First-principles data

single Ir adatom at a close-packed step on the Cu(100) surface by r²SCAN+rVV10 (remark: the adatom is metastable, as it's lower once it enters or rearranges the surface) → energy at the step's foot relative to the terrace -0.680 eV